Formula & Space group & System & Method & Remark & Result \\
\hline
SiH$_2$Cl$_2$/IrSi(011), Si-terminated, axes b < a < c & - & - & RPBE//rev-vdW-DF2 & the same calculation in rev-vdW-DF2 missed its lab check; some starts fell apart, so it may be short-lived & surface binding energy of the adsorbate, E$_b$ (negative if bound) 0.24 eV; reaction energy to form it from the gases HCl, SiH$_4$ and H$_2$ -1.18 eV \\
polar orthorhombic (Pca21) Hf$_{0.5}$Zr$_{0.5}$O$_2$ with Eu on 6.25% of the cation sites and compensating vacancies on 1.56% of the O sites & - & unstressed, disorder represented by a single Hf$_{15}$Zr$_{15}$Eu$_2$O$_{63}$ quasirandom cell & DFT (PBEsol) & not checked against measurements & a-axis length 5.261 angstrom; lattice constant b 5.054 angstrom; cell parameter c 5.089 angstrom \\
non-crystalline SiCN hydrogenated to 21 at.% H (cell formula Si$_{46}$N$_{32}$C$_{26}$H$_{28}$) & - & one Ne atom, lowest-energy interstitial site of one cell, centre 2.21 Å from the nearest pristine host atom, shortest contact with the host Ne···H 2.22 Å & r²SCAN on r²SCAN+rVV10 geometries & not checked against measurements; the glass is a bond-switching model & E$_{sol}$ (vs. free gas, < 0 if bound) -0.01 eV \\
monoclinic ZrO$_2$ & P2$_1$/c & Ti in an interstitial position ($\mathrm{Ti_{i}}$) & DD-RSH-CAM & a lower state may be missing; less sure for a partly filled d or f shell; a charge may not be stable; this method missed its lab check & donor level (1+/0) above E$_v$ 5.43 eV; donor ionization energy (1+/0) 0.86 eV; acceptor ionization energy (0/1−) 5.50 eV; acceptor level (0/1−) below E$_c$ 0.79 eV \\